4H-SiC in P63mc, Sn on C's site, 4H polytype, hexagonal (h) C site, charge +2, no free-carrier scattering, 1e20 defects/cm³ by r2SCAN + T-matrix and Boltzmann transport (remark: this method missed its lab check on dopants that give free carriers; the defect's scattering is probably a little low; rough, as its electronic state depends on the k-points) -> κ_lat perpendicular to c at 300 K 104 W/(m·K), lattice thermal conductivity along the c axis at 300 K 103 W/(m·K)